ZrHf2Se3S3 (space group Cm) by DFT (r2SCAN) (remark: doubtful: it includes the strain energy of another functional's geometry) → mixing enthalpy with respect to P-31m ZrHf2Se6 and P-31m ZrHf2S6 1.114 meV atom⁻¹
ZrHf2SeS5 (space group Cm) by HSE06+D3(BJ) (remark: doubtful: it includes the strain energy of another functional's geometry) → mixing enthalpy with respect to P-31m ZrHf2Se6 and P-31m ZrHf2S6 2.001 meV atom⁻¹